{"compound": "kesterite Cu₂BeSnSe₄", "method": "r²SCAN", "band center ε_4p − E_VBM of occupied Se states [eV]": -3.80}
{"compound": "KLi₂SbS₄", "space_group": "I4̄2m, tetragonal", "method": "r²SCAN", "band center ε_3p − E_VBM of occupied S states [eV]": -1.40}
{"compound": "Rb2GaSb2", "space_group": "Pnma", "method": "r²SCAN+rVV10", "band center ε_5s − E_VBM of occupied Sb states [eV]": -8.48, "occupation n_5p per Sb atom": 3.9, "band center ε_5p − E_VBM of occupied Sb states [eV]": -1.62}
{"compound": "AuInS2", "space_group": "Pnma", "method": "r²SCAN+rVV10", "band center ε_3p − E_VBM of occupied S states [eV]": -3.04}
{"compound": "Rb₂CaGeI₆", "space_group": "Fm3̄m, cubic", "method": "r²SCAN+rVV10", "band center ε_5p − E_VBM of occupied I states [eV]": -1.26}
{"compound": "Ga₄SnSb₂Se", "space_group": "I4̄2m, tetragonal", "method": "r²SCAN+rVV10", "band center ε_4p − E_VBM of occupied Se states [eV]": -4.09}
{"compound": "Ag₂SnGeSe₄", "space_group": "Pmn2₁, orthorhombic", "method": "r²SCAN+rVV10", "band center ε_4s − E_VBM of occupied Ge states [eV]": -9.89, "occupation n_4p per Ge atom": 2.3, "occupation n_4p per Se atom": 4.6, "band center ε_4p − E_VBM of occupied Se states [eV]": -2.93}
{"compound": "NaAlTeS", "space_group": "Cc", "method": "r²SCAN+rVV10", "band center ε_3p − E_VBM of occupied S states [eV]": -2.40}